At the vdW-DF2 level, AgI$_{3}$ [R-3m] (at 1.5 GPa) shows a volume per atom of 41.1 Å3/atom.
According to r2SCAN, Ge5Si8C [R3m] has a volume per atom of 19.6 Å3/atom.
According to HSE06@PBE, caesium hexafluoroplatinate(IV) (Cs$_{2}$PtF$_{6}$) [P-3m1] has a calculated direct band gap of 4.858 eV.
At the mBJ level, CdCu$_{2}$SiTe$_{4}$ [Fmm2] shows a threshold energy for strong absorption (10 per micrometer) of 1.768 eV, a reflectance R at λ = 589 nm of 29.61 %, a 589 nm refractive index of 3.116, an optical extinction coefficient at a wavelength of 589 nm of 0.874, a 193 nm refractive index of 1.861 and an optical extinction coefficient at a wavelength of 193 nm of 1.981.